SiO$_{2}$(101) surface in the α-cristobalite phase with a silanol number of 4.9 OH/nm² (single silanols), etch step (*O)3SiF + HCl(g) + H2O(g) → (*O)2SiClF + *OH + H2O(g) (HCl breaking the Si-O back bond, with H2O as the proton's relay), lateral cell size: 1.63 nm² | transition-state theory on HSE06-D3(BJ)//r²SCAN+rVV10 (remark: r2SCAN+rVV10 missed its lab check on barriers; a lower adsorbed state, with the proton already passed, may exist; the products lie above the transition state) | log10 of the rate constant of crossing the barrier in s⁻¹ (from the adsorbed state, 25 °C) -16.2 | log10 of the rate constant of crossing the barrier in s⁻¹ (from the adsorbed state, 250 °C) -3.7 | log10 of the rate constant of crossing the barrier in s⁻¹ (from the adsorbed state, 600 °C) 2.9
Si(100)-(2×1), with one H on each dimer atom, etch step (*Si)2(*SiH)SiF + HF(g) + H2O(g) → (*Si)2SiF2 + *SiH2 + H2O(g) (HF breaking the Si-Si dimer bond, with H2O as the proton's relay), 1.18 nm² cell | transition-state theory on ωB97M-V//r²SCAN+rVV10 with a CCSD(T) cluster correction (remark: r2SCAN+rVV10 missed its lab check on barriers) | log10 of the rate constant of crossing the barrier in s⁻¹ (from the adsorbed state, 25 °C) -8.8 | log10 of the rate constant of crossing the barrier in s⁻¹ (from the adsorbed state, 250 °C) -0.3 | log10 of the rate constant of crossing the barrier in s⁻¹ (from the adsorbed state, 600 °C) 4.2
a-InGaZnO$_{4}$ with 6.9 OH/nm², reaction O-H* + O-MoO2Cl* → (O)2MoO2* + HCl (later ligand exchange; following O-H* + MoO2Cl2 → O-MoO2Cl* + HCl; the grafted Mo is bonded to one O and one OH of the surface), 1.16 nm² simulation cell | transition-state theory on ωB97M-V//r²SCAN+rVV10 (remark: r2SCAN+rVV10 missed its lab check on barriers; one patch of a glass that a learned potential made; the products lie above the transition state) | log10 of the rate constant of crossing the barrier in s⁻¹ (100 °C) 3.2 | log10 of the rate constant of crossing the barrier in s⁻¹ (200 °C) 5.1 | log10 of the rate constant of crossing the barrier in s⁻¹ (300 °C) 6.4 | log10 of the rate constant of crossing the barrier in s⁻¹ (400 °C) 7.3
bare amorphous Al2O3, ligand transfer O* + NbF5 → O-NbF4* + F*, which hands F to a top Al atom (originally bonded to 3 O), 1.11 nm² cell | transition-state theory on rev-vdW-DF2//r²SCAN+rVV10 (remark: not checked against measurements; a higher saddle may lie on the way; a ligand has nearly transferred in the adsorbed state; one patch of a glass that a learned potential made; other bonds change too) | log10 of the rate constant of crossing the barrier in s⁻¹ (from the adsorbed state, 150 °C) 8.9 | log10 of the rate constant of crossing the barrier in s⁻¹ (from the adsorbed state, 250 °C) 9.8 | log10 of the rate constant of crossing the barrier in s⁻¹ (from the adsorbed state, 350 °C) 10.5
bare Ir(111), reaction N2H4 → NHNH2* + H* (dissociative adsorption), 1.02 nm² cell | transition-state theory on RPBE//r²SCAN+rVV10 (remark: r2SCAN+rVV10 missed its lab check on barriers) | log10 of the rate constant of crossing the barrier in s⁻¹ (from the adsorbed state, 100 °C) 5.1 | log10 of the rate constant of crossing the barrier in s⁻¹ (from the adsorbed state, 200 °C) 6.7 | log10 of the rate constant of crossing the barrier in s⁻¹ (from the adsorbed state, 300 °C) 7.7 | log10 of the rate constant of crossing the barrier in s⁻¹ (from the adsorbed state, 400 °C) 8.5
β-ZrF$_{4}$ (100) surface, ligand transfer F* + AlCl(CH3)2 → Cl* + AlF(CH3)2, which hands Cl to a top Zr atom (originally bonded to 6 F), in-plane supercell area: 1.54 nm2 | transition-state theory on RPBE//r²SCAN+rVV10 (remark: r2SCAN+rVV10 missed its lab check on barriers; a higher saddle may lie on the way; a lower path may exist; the products lie above the transition state) | log10 of the rate constant of crossing the barrier in s⁻¹ (from the adsorbed state, 150 °C) 10.1 | log10 of the rate constant of crossing the barrier in s⁻¹ (from the adsorbed state, 250 °C) 10.6 | log10 of the rate constant of crossing the barrier in s⁻¹ (from the adsorbed state, 350 °C) 10.9
otherwise bare GaN(10-10) with its in-plane lattice constants changed by +3.0%, reaction CH3* + H* → CH4(g) (recombinative desorption) at two bonded surface atoms (Ga-CH3 and N-H), 1.40 nm² simulation cell | transition-state theory on rev-vdW-DF2//r²SCAN+rVV10 (remark: r2SCAN+rVV10 missed its lab check on barriers) | log10 of the rate constant of crossing the barrier in s⁻¹ (700 °C) 2.1 | log10 of the rate constant of crossing the barrier in s⁻¹ (900 °C) 4.0 | log10 of the rate constant of crossing the barrier in s⁻¹ (1100 °C) 5.4
otherwise clean Si(001)-2×1 with one P atom substituted at the nearest equivalent top-layer site that is not bonded to the site, reaction SiH2* → SiH* + H* (decomposition of an adsorbed fragment; the group's H moves to a surface Si atom that is two bonds from its site) bridging the two atoms of one dimer (Si and Si), 2.36 nm² simulation cell | transition-state theory on RPBE//r²SCAN+rVV10 (remark: r2SCAN+rVV10 missed its lab check on barriers) | log10 of the rate constant of crossing the barrier in s⁻¹ (400 °C) 7.8 | log10 of the rate constant of crossing the barrier in s⁻¹ (600 °C) 9.0 | log10 of the rate constant of crossing the barrier in s⁻¹ (800 °C) 9.8 | log10 of the rate constant of crossing the barrier in s⁻¹ (1000 °C) 10.3